DFT results

1. K2 Li8 Nb1 O10 Ta1 [P1], (010) biaxial strain, ε_∥ = +1.6%, ε_⊥ = 0: DFT (LDA) mean distance to the closest neighbouring atom 1.969 Å, shortest center-to-vertex distance in the Ta coordination polyhedron 1.880 Å, longest Ta bond length in the first coordination shell 2.310 Å
2. ordered In0.625Ga0.375Se [P3m1], sheared by +3.6% between the [0001] and [1-100] axes: r²SCAN+D3(BJ) mean distance to the closest neighbouring atom 2.576 Å, shortest center-to-vertex distance in the Ga coordination polyhedron 2.507 Å, longest Ga bond length in the first coordination shell 2.613 Å